Calculated properties

[rev-vdW-DF2] adsorbate-free rutile-type GeO2(110), ordered monolayer of the phosphonic acid C6H7O3P (R-PO(OH)2 → RPO3H* + H*, R = phenyl, H* on a surface anion) (remark: not checked against measurements; sensitive to the slab's thickness; a small difference, which magnifies errors; at one density or more, not every molecule is bonded to the surface; at one density or more, protons moved, so the layer isn't quite the equation's product; at one density or more, a proton has passed between the heads, so the equation gives their average form): reaction energy ΔE_r per molecule inserted into the monolayer (from 3.74 to 4.20 molecules/nm², negative if downhill) = -1.1 eV
[r²SCAN+rVV10 on rev-vdW-DF2 geometries] pristine Pd(111), ordered monolayer of the carboxylic acid C5H10O2 (R-COOH → RCOO* + ½ H2, R = butyl) (remark: not checked against measurements; r2SCAN+rVV10's magnetism here may be an artefact; a small difference, which magnifies errors): reaction energy ΔE_r per molecule inserted into the monolayer (from 3.81 to 4.36 molecules/nm², negative if downhill) = -0.8 eV, reaction energy ΔE_r per molecule inserted into the monolayer (from 4.36 to 5.09 molecules/nm², negative if downhill) = 0.0 eV